α-cristobalite SiO2(101) with 4.9 single silanols per nm², etch step (*O)3Si(SH) + H2O(g) → (*O)3Si(OH) + H2S(g) (H2O replacing SH), 1.63 nm² cell by HSE06-D3(BJ)//r2SCAN+rVV10 (remark: r2SCAN+rVV10 missed its lab check on barriers; a higher saddle may lie on the way) => activation barrier (from the adsorbed state) 1.42 eV, transition-state energy (relative to the separated reactants) 0.69 eV, reverse barrier (from the adsorbed products) 1.45 eV
Si(001) 2×1 surface without co-adsorbates, reaction AsH2* → AsH* + H* (decomposition of an adsorbed fragment; the group's H moves to a surface Si atom that is bonded to its site, and its As atom bonds to a surface Si atom that is bonded to its site) at neighbouring atoms of two dimers in one row (Si-AsH2 and Si-H), 2.36 nm² cell by HSE06-D3(BJ)//r2SCAN+rVV10 (remark: r2SCAN+rVV10 missed its lab check on barriers; a state with two lone dangling bonds may have a lower, spin-polarized form; the reference surface isn't in its lowest form) => activation barrier 0.50 eV, reverse barrier 0.94 eV